Computed values

[r2SCAN+SOC] Ba5Sr2Ca5 (space group C2/m, no. 12), point defect La_Sr, sublattice concentration 1/6 (remark: doubtful: it includes the strain energy of another functional's geometry): substitution energy = 0.49 eV
[DFT (LDA)] ordered InAs0.2Sb0.8 (space group I-4, no. 82), point defect Te_Sb, sublattice concentration 1/12 (remark: doubtful: it includes the strain energy of another functional's geometry): substitution energy = -0.19 eV
[DFT-r2SCAN] BaIr2PdGa4 (space group R-3m, no. 166), (11-20) slab, 4.3 Å thick: theoretical Eg = 0.00 eV
[DFT-HSE06] VW2 (space group I4/mmm, no. 139), point defect Mn_V, sublattice concentration 1/9: substitution energy = 2.08 eV
[DFT-PBEsol] FeB4 (iron tetraboride) (space group P63/mmc, no. 194), (10-10) slab, 9.9 Å thick: surface energy σ = 2.55 J/m^2
[DFT-HSE06] Y3Sc5N8 (space group C2/m, no. 12): theoretical max. energy gap near EF = 0.968 eV, theoretical occupied-unoccupied gap = 0.968 eV
[LDA+SOC] CeRh2Ge2 (space group I4/mmm, no. 139), (100) slab, 4.1 Å thick: near-Fermi-level density of states (DOS, window half-width ≈ 0.2 eV) = 1.974 states/eV per atom, maximum absolute m_orb over all atomic sites = 0.324 Bohr magnetons
[DFT-HSE06] AgCrP2S6 (silver chromium thiophosphate) (space group P2/c, no. 13) (remark: not the ground state): electron band mass = 1.33 m0
[LDA (VWN)] L12 Ni3Sn (space group Pm-3m): near-Fermi-level density of states (DOS, window half-width ≈ 0.4 eV) = 0.865 states/eV per atom
[DFT-r2SCAN] CuSiO3 (copper(II) metasilicate) (space group Pmma, no. 51), point defect Au_Cu, sublattice concentration 1/6 (remark: not the ground state; doubtful: it includes the strain energy of another functional's geometry): substitution energy = 2.76 eV
[r2SCAN+SOC] ScPt6Al (space group P4/mmm, no. 123), point defect B_i⁰, 32 atoms per supercell, pure elements as reference (remark: doubtful: it includes the strain energy of another functional's geometry): E_f = -0.16 eV
[DFT-r2SCAN] SrPb4S5 (space group Immm, no. 71): hole effective mass mh* harmonically averaged over directions = 0.233 m0
[optB88-vdW] cotunnite HfO2 (space group Pnma), Co substituting for Hf, 25% Co (remark: doubtful: the cells may be in different spin or electronic states, so their differences needn't come from the stated change): theoretical max. energy gap near EF = 1.558 eV, theoretical occupied-unoccupied gap = 0.028 eV; vs expt.: undoped HfO2 (phase not stated): band gap 5.68 eV
[r2SCAN+D4] FrAuSe (space group Cmcm, no. 63), (100) slab, 10.9 Å thick: surface energy σ = 0.22 J/m^2
[DFT-PBEsol] Y2Ni3MnGe4 (space group C222, no. 21) (remark: not the ground state): near-Fermi-level density of states (DOS, window half-width ≈ 0.4 eV) = 0.562 states/eV per atom, spin polarisation of the electronic states near the Fermi level = -0.74 %, maximum atom-resolved spin moment = 2.570 Bohr magnetons
[DFT-r2SCAN] Ba5Ga2Bi5 (space group C2/m, no. 12), (110) slab, 13.4 Å thick: ⟨dNN⟩ = 3.086 Å, vertical distance between the film's topmost and bottommost nuclei = 12.71 Å, smallest interatomic separation = 2.665 Å
[DFT-r2SCAN] MgLa2Rh3Ge4 (space group P-4m2, no. 115): near-Fermi-level density of states (DOS, window half-width ≈ 0.4 eV) = 0.585 states/eV per atom
[AM05] Cs2ScCl5 (space group P4/mmm), Se substituting for Cl (6-fold site), 1 in 20: net spin magnetization integrated over the cell = 1 Bohr magnetons, maximum atom-resolved spin moment = 0.673 Bohr magnetons
[optB88-vdW] CaO4Cl2, point defect V_Cl⁰ in a sheet, 28-atom simulation cell (remark: doubtful): EA = 3.79 eV
[DFT-PBEsol] ScNbO4 (scandium orthoniobate) (space group Cmcm, no. 63): cell volume per atom = 14.1 Å3/atom
[PET-OMat-S (machine-learned potential)] Ba3MoO6 (space group C2/m): arithmetic mean of the Voigt and Reuss shear moduli = 19.32 GPa, polycrystalline Young's modulus (Hill) = 54.05 GPa, VRH Poisson's ratio = 0.399, polycrystalline longitudinal sound velocity = 4.475 km/s, polycrystalline transverse sound velocity = 1.836 km/s, ΘD (elastic) = 238.3 K
[r2SCAN+D3(BJ)] K4RuN6O12 (space group R-3, no. 148), point defect Ru_i⁰, 46 atoms per supercell, pure elements as reference: E_f = 2.21 eV
[PBEsol+D3(BJ)] ordered InTe0.5Se0.375S0.125 (space group P3m1, no. 156), point defect Te_Se⁰ (site 2 of 3), 48 atoms per supercell, pure elements as reference (remark: doubtful: it includes the strain energy of another functional's geometry): E_f = 0.21 eV
[DFT-r2SCAN] Nb10Si7 (space group P-31m, no. 162): unit cell dimension a = 7.682 Å, unit-cell edge length c = 5.315 Å